DFT results

At the harmonic transition-state theory on optB88-vdW//rev-vdW-DF2 level, the reaction Mo(CH2CHCH2)4* → Mo(CH2CHCH2)3(CH2CHCH)* + H* on Mo(110) (remark: the same calculation in rev-vdW-DF2 missed its lab check on barriers; the barrier may be too low, as DFT didn't follow the whole path) shows a log10 of the forward rate coefficient in s⁻¹ at 200 °C of 7.1, a log10 of the forward rate coefficient in s⁻¹ at 300 °C of 8.1, a log10 of the forward rate coefficient in s⁻¹ at 400 °C of 8.8, a log10(k_rev/s⁻¹) at 300 °C, per site at unit coverages of -28.0 and a log10 of the reactive sticking probability at 300 °C of 0.0. According to harmonic transition-state theory on RPBE//rev-vdW-DF2, the reaction Ru(Cp)* → Ru(cyclo[CCHCHCHCH])* + H* on Ru(10-15) (remark: the barrier may be far too high, as the path may not begin at the reactant's lowest pose) has a log10 of the forward rate coefficient in s⁻¹ at 200 °C of 4.3, a log10 of the forward rate coefficient in s⁻¹ at 300 °C of 5.9, a log10 of the forward rate coefficient in s⁻¹ at 400 °C of 7.0 and a log10(k_rev/s⁻¹) at 300 °C, per site at unit coverages of 6.7. According to harmonic transition-state theory on rev-vdW-DF2, the surface reaction NH2NH_ads → NHNH_ads + H_ads on Rh(111) with 11.9 × 10¹⁴ cm⁻² of preadsorbed F (simulation cell of 1.01 nm² in the surface plane) (remark: this method missed its lab check on clean surfaces' barriers; the barrier may be too high, as the path starts above the reactants' lowest state) has a log10 of the forward rate coefficient in s⁻¹ at 200 °C of -15.2, a log10 of the forward rate coefficient in s⁻¹ at 300 °C of -10.2, a log10 of the forward rate coefficient in s⁻¹ at 400 °C of -6.7 and a log10(k_rev/s⁻¹) at 300 °C, per site at unit coverages of -0.4.